Calculated properties

Formula  Symmetry  Case  Functional  Remark  Result  measured
Hg3Ni4Si3  Pm, no. 6  -  SevenNet-0 (machine-learned potential)  doubtful: it relaxed to a cell whose proportions differ from the given one's by over 8%  lowest optical-branch frequency at the BZ center (negative for an imaginary mode) 36.86 cm⁻¹  -
Sn2PbBaO6  Amm2, no. 38  -  SevenNet-l3i5 (machine-learned potential)  -  lowest optical-branch frequency at the BZ center (negative for an imaginary mode) -34.12 cm⁻¹  -
SrSO3  P21/m  -  DFT (PBEsol)  -  lowest optical-branch frequency at the BZ center (negative for an imaginary mode) 95.81 cm⁻¹  -
SrLaGaO4  I4mm  -  DFT (PBEsol)  -  lowest optical-branch frequency at the BZ center (negative for an imaginary mode) 91.49 cm⁻¹; ⟨ε∞⟩ 4.492  SrLaGaO4 (tetragonal, I4/mmm): electronic permittivity 4.54 (along a, infrared reflectance)
InScAl4N6  P3m1  -  PET-MAD-S 1.6 (machine-learned potential)  -  lowest optical-branch frequency at the BZ center (negative for an imaginary mode) 68.90 cm⁻¹  -
hcp osmium  -  (11-20) plane strained biaxially by +1%  DFT (PBE)  -  lowest optical-branch frequency at the BZ center (negative for an imaginary mode) 156.3 cm⁻¹  -
ScAl4BN6  P3m1  -  SevenNet-0 (machine-learned potential)  -  lowest optical-branch frequency at the BZ center (negative for an imaginary mode) 76.30 cm⁻¹  -
titanium arsenide  Fm-3m, no. 225  under biaxial strain of -4.5% in the (001) plane, other dimensions fixed  PET-OMat-S (machine-learned potential)  -  lowest optical-branch frequency at the BZ center (negative for an imaginary mode) 246.7 cm⁻¹  -
2H-germanium  -  -  GFN1-xTB (tight binding)  -  lowest optical-branch frequency at the BZ center (negative for an imaginary mode) 48.37 cm⁻¹  -
GaBP2  P3m1  -  r2SCAN meta-GGA  -  lowest optical-branch frequency at the BZ center (negative for an imaginary mode) 74.67 cm⁻¹  -
Ba2SbNbSe6  P-3m1  -  PET-MAD-S 1.6 (machine-learned potential)  -  lowest optical-branch frequency at the BZ center (negative for an imaginary mode) -70.43 cm⁻¹  -
B4N3P  P-6m2, no. 187  -  rev-vdW-DF2  -  lowest optical-branch frequency at the BZ center (negative for an imaginary mode) -477.9 cm⁻¹  -